Calculated properties

formula, space group, system, method, remark, result
RbYAl8, C2/m, +0.5% biaxial strain in the (010) plane, LDA, doubtful, DOS within ~0.2 eV of E_F 0.279 states/eV per atom
NaAg, Fd-3m, on the lattice of NaIn, MS2, -, DOS within ~0.2 eV of E_F 0.335 states/eV per atom; average v_F 8.597 10⁵ m/s